Compound & Space group & Theory & Energy of formation [eV/atom] & experiment \\
\hline
SrCaZnSi3 & Fmmm & r2SCAN & -0.50 & - \\
Ba$_4$CuO$_{12}$Re$_2$ & C2/m & r2SCAN & -2.40 & - \\
C$_{15}$H$_{19}$NO & P$\bar{1}$ & r2SCAN+rVV10 & -0.10 & - \\
La6PSe3S2 & C2/m & r2SCAN+rVV10 & -2.29 & - \\
NiPtY$_2$ & Pmn2$_1$ & r2SCAN & -0.87 & - \\
Ag$_4$CaLaSi$_4$ & P4/mmm & r2SCAN & -0.40 & - \\
Hf2FeZn & P4/mmm & r2SCAN & -0.21 & - \\
InS$_8$Ta$_4$ & P6$_3$/mmc & r2SCAN & -1.16 & - \\
In$_2$Sn$_2$Sr & P$\bar{3}$m1 & r2SCAN & -0.38 & - \\
Pd$_4$Zn$_3$Zr$_2$ & C2/m & r2SCAN & -0.62 & - \\
BaGeMg & P4/nmm & r2SCAN & -0.64 & - \\
C$_9$H$_{14}$N$_2$O$_2$ & P2$_1$ & r2SCAN+rVV10 & -0.28 & - \\
Ag$_9$In$_2$Sr$_3$ & Immm & r2SCAN & -0.24 & - \\
OSc$_2$TiZn & P4/mmm & r2SCAN & -1.41 & - \\
Br$_8$CsCu$_2$Ni & C2/m & r2SCAN+U+rVV10 & -0.61 & - \\
Mo$_2$O$_8$PbSr & I$\bar{4}$m2 & r2SCAN & -2.33 & - \\
AcRb$_2$Te$_4$U & P2/m & r2SCAN+rVV10 & -1.50 & - \\
La$_2$O$_2$P$_2$PdRh & P$\bar{4}$m2 & r2SCAN & -2.16 & - \\
V$_2$O$_5$ (vanadia) & Fdd2 & r2SCAN & -2.43 & V2O5 (Pmmn): formation enthalpy -1552 kJ/mol (298 K) \\
LaMg$_{11}$Zn & C2/m & r2SCAN & -0.09 & - \\
Ca6ZnSi2 & Immm & r2SCAN & -0.34 & - \\
Sc$_2$YZn$_6$ & P6/mmm & r2SCAN & -0.40 & - \\
Na$_4$PdS$_8$Ti$_3$ & Pm & r2SCAN & -1.37 & - \\
Hf$_4$InMn & C2/c & r2SCAN & -0.06 & - \\
As$_2$RbS$_4$ & P$\bar{1}$ & r2SCAN+rVV10 & -0.51 & - \\
AgCr$_3$O$_9$ & C222$_1$ & r2SCAN+U & -1.41 & - \\
Mn$_3$Ni$_2$O$_{24}$P$_6$W & P1 & r2SCAN+U & -2.20 & - \\
AlBa$_2$EuO$_5$ & P2$_1$ & r2SCAN & -3.13 & - \\
Ca$_2$Mn$_2$NP$_2$ & C2/m & r2SCAN & -1.07 & - \\
SrCuSb & P63/mmc & r2SCAN+rVV10 & -0.83 & - \\
Ag$_4$SbTe$_4$ & C2/m & r2SCAN+rVV10 & -0.01 & - \\
Ca$_2$MgZn$_{16}$ & R3m & r2SCAN & -0.21 & - \\